With revPBE, we obtain for the (112̄0) face of In₃AsSb₂ in P3m1 (9.0 Å thick film) an ionization potential (IP) of 4.45 eV.

With LDA+SOC, we obtain for a freestanding sheet of platinum disulfide in P3̄m1 (1-layer slab) an ionization potential (IP) of 6.48 eV.

Calculations on the (112̄0) face of gallium(III) sulfide in R3̄c (12.4 Å thick film) with DFT (PBE) yield an ionization potential (IP) of 6.49 eV.

With rev-vdW-DF2, we obtain for the (112̄0) face of lanthanum yttrium oxide in P3m1 (7.6 Å thick film) an ionization potential (IP) of 4.29 eV.

Calculations on the (010) face of cadmium antimonide in Pbca (8.3 Å thick film) with hybrid DFT (HSE06) yield an ionization potential (IP) of 4.85 eV.

With hybrid DFT (HSE06), we obtain for a (100) film of ScIn3Te4 (about 8 Å thick, with S for the outermost Te) an ionization potential (IP) of 5.90 eV.

Calculations on a freestanding sheet of Sb₂SeTe₂ in R3m (3 monolayers) with vdW-DF-cx (remark: doubtful) yield an ionization potential (IP) of 5.38 eV.

With PBE0@PBE, we obtain for the (010) face of BaNCSCl in P2₁/m (4.6 Å thick film) an ionization potential (IP) of 7.58 eV.

With DFT (PBE), we obtain for the (112̄0) face of Pb₂SSe in R3̄m (8.5 Å thick film) an ionization potential (IP) of 4.60 eV.

Calculations on the (11-20) surface of CdZnSeTe in P3m1 (4.4 Å film) with HSE06@PBE yield an ionization potential (IP) of 6.36 eV.

With PBE0@PBE, we obtain for the (112̄0) face of Al₂InBP₄ in P3m1 (3.8 Å thick film) an ionization potential (IP) of 5.88 eV.

With PBEsol+D3, we obtain for a sheet of Al2SeS in R3m (3 layers) an ionization potential (IP) of 5.58 eV.

With HSE06@PBE, we obtain for the (112̄0) face of TaLi₂SbO₆ in R3̄ (10.3 Å thick film) an ionization potential (IP) of 8.43 eV.

Calculations on the (110) face of sodium hydrogen sulfide in P2₁/m (8.7 Å thick film) with r2SCAN+D4 yield an ionization potential (IP) of 5.27 eV.

Calculations on a freestanding sheet of Sn₂Ge₂P₂IBr with DFT (LDA) (remark: doubtful) yield an ionization potential (IP) of 5.68 eV.

With DFT (PBE), we obtain for the (11-20) surface of wurtzite BeSe in P63mc (11.0 Å film) an ionization potential (IP) of 6.03 eV.